{"formula": "initially bare TiN(100), then modified (N replaced by 2 O: 5.6 per nm²)", "case": "recoil ejection of Ti from the surface, kick along the outward normal to the Ti atom, which has 1 Ti-N and 4 Ti-O bonds to the surface and is outermost, 0.71 nm² cell at 0 K", "xc": "PBEsol on r²SCAN geometries", "remark": "not checked against measurements; the free atom's calculated spin isn't the real one's", "energy to remove a neutral Ti atom to infinity without relaxation [eV]": 16.10}
{"formula": "bare Cu(111)", "case": "O atom (in CO; bonded to C) of reacted Fe(CO)5 (split into C4FeO4 (on Cu) and CO (on Cu)), coverage 1.14 per nm²", "xc": "RPBE ΔSCF on r²SCAN+rVV10 geometries", "remark": "not checked against measurements; other products may be lower", "ΔE_B(O 1s) + Φ(adsorbate-free surface), relative to the average over 5 O bonded to C in gaseous Fe(CO)₅ [eV]": -3.88}
{"formula": "ferroelectric orthorhombic hafnium oxide", "case": "Ta-for-Hf substitution (TaHf), charge 0, spin 1/2, about C1 symmetry, nucleus: Hf with 7 O at 2.04 to 2.25 Å, 3.52 Å from the atom with the most spin", "xc": "r²SCAN on HSE06 geometries", "remark": "the electron may be partly the host's own", "atomic spin population (Voronoi partitioning) [electrons]": 0.003}
{"formula": "TiRuP", "sg": "P6̄2m, no. 189", "xc": "TASK", "remark": "not checked against measurements; the lattice has imaginary phonons at 295 K in one or more functionals", "G/A (ballistic) across (0001) [×10¹⁵ S/m²]": 0.721, "G/A (ballistic) across (101̄0) [×10¹⁵ S/m²]": 0.318, "G/A (ballistic) across (112̄0) [×10¹⁵ S/m²]": 0.316, "G/A (ballistic) across (101̄1) [×10¹⁵ S/m²]": 0.637, "average Sharvin conductance per unit area over all plane orientations [×10¹⁵ S/m²]": 0.490}
{"formula": "O vacancy near the amorphous ZrO₂/amorphous SiO₂ interface", "case": "a-SiO₂ side, 2.7 Å from interface 2, site with 2 Si nearest neighbors", "xc": "r2SCAN", "remark": "one site in one model; not converged with the cell's size; the same calculation in HSE06 missed its lab check", "effective Hubbard correlation energy U of the defect at charge +1 [eV]": -1.02}
{"formula": "TiCpCl3 adsorbed on Si-terminated C54-TiSi2(111) precovered with 8.8 Si per nm²", "case": "1.36 nm² cell", "xc": "optB88-vdW//rev-vdW-DF2", "remark": "the same calculation in rev-vdW-DF2 missed its lab check on clean surfaces", "adsorbate binding energy (negative = attractive) [eV]": -0.73, "E_ads − E_ads(clean surface), positive if weaker [eV]": -0.01}
{"formula": "the gas-phase ligand exchange Ru(C2H5)Cp(CO)2 + Al(CH3)3 → Ru(C2H5)(CH3)(CO)2 + Al(CH3)2Cp", "xc": "ωB97X-D3(BJ) (ωB97X-V for some structures)", "entropy of the singlet transition state for step 1 of 2 relative to the separated reactants at 298 K and 1 bar [J/(mol K)]": -186.7, "zero-point energy contribution to the transition-state enthalpy relative to the separated reactants (singlet pathway, step 1 of 2) [kJ mol⁻¹]": 0.5}
{"formula": "B diffusion into the Rh(100) surface", "case": "B at 1.7 at./nm², from its strongest binding site on the surface to its strongest within 2.15 Å below it", "xc": "BEEF-vdW + harmonic transition-state theory on rescaled rev-vdW-DF2 geometries and vibrations", "remark": "not checked against measurements", "log₁₀(k/s⁻¹) at 200 °C": 0.9, "log₁₀(k/s⁻¹) at 300 °C": 3.1, "log₁₀(k/s⁻¹) at 400 °C": 4.6}
{"formula": "ordered Ga₀.₂₅Al₀.₇₅P", "sg": "P4̄3m, no. 215", "case": "Ag-for-Ga substitution (AgGa), alloy with an ordered atomic arrangement", "xc": "HSE06", "shortest Ag–P separation, defect charge +1 [Å]": 2.50, "off-center displacement of Ag (charge state +1) [Å]": 0.01, "shortest Ag–P separation, defect charge -2 [Å]": 2.47, "off-center displacement of Ag (charge state -2) [Å]": 0.01}
{"formula": "gaseous InMe2(iPr-amd)", "case": "name: (N,N'-diisopropylacetamidinato)dimethylindium", "xc": "ωB97X-D3(BJ)", "In partial atomic charge (Hirshfeld) [e]": 0.54, "Hirshfeld charge on each CH3 ligand [e]": -0.20, "Hirshfeld partial charge of the N,N'-diisopropylacetamidinate (amd) ligand [e]": -0.13}
{"formula": "PdSi", "sg": "Pnma", "xc": "PBEsol on rescaled r²SCAN geometries", "bulk electronic density of states at E_F [states/(eV atom)]": 0.260}
{"formula": "the reaction SiH2Cl2* → SiH2Cl* + Cl* on Si-terminated MnP-type RhSi(011) (axes b < a < c) precovered with 12.6 Si per nm²", "case": "1.58 nm² cell", "xc": "harmonic transition-state theory on RPBE//rev-vdW-DF2", "remark": "the search may have missed a lower arrangement of the layer", "log10 of the reaction probability per gas-surface collision at 300 °C": -12.5}